FeNbO4 (No. 65)
functional: PBEsol
remark: not the ground state
largest spin moment on one atom: 3.727 μB

Co4InGa (P-6m2)
functional: PBE
magnetic moment: 0.62 μB/atom